{"formula": "BaLaVMoO₆", "sg": "F-43m, cubic", "xc": "r2SCAN meta-GGA", "C*": 16, "lightness in CIE L*a*b* colour space": 51, "a* (CIE 1976 L*a*b*)": 9, "b* value": 14, "lowest plasma energy E_p over electric-field directions [eV]": 1.21, "intermediate-to-maximum principal plasma frequency ratio": 0.28}
{"formula": "TiSCl", "sg": "Pmmn, orthorhombic", "xc": "r2SCAN+rVV10", "C*": 10, "lightness in CIE L*a*b* colour space": 51, "a* (CIE 1976 L*a*b*)": -7, "b* value": -7, "lowest plasma energy E_p over electric-field directions [eV]": 0.26, "intermediate-to-maximum principal plasma frequency ratio": 0.40}
{"formula": "Co₃Ga₄", "sg": "Im-3m, cubic", "xc": "r2SCAN meta-GGA", "C*": 15, "lightness in CIE L*a*b* colour space": 74, "a* (CIE 1976 L*a*b*)": -3, "b* value": 15, "lowest plasma energy E_p over electric-field directions [eV]": 3.36, "intermediate-to-maximum principal plasma frequency ratio": 1}